Calculated properties

- Rb4CoNi3F12 [R-3m]: r2SCAN net magnetization 0.1 μ_B/atom
- V2SSe2 [P-3m1], at 0.5 GPa: LDA net magnetization 0.8 μ_B/atom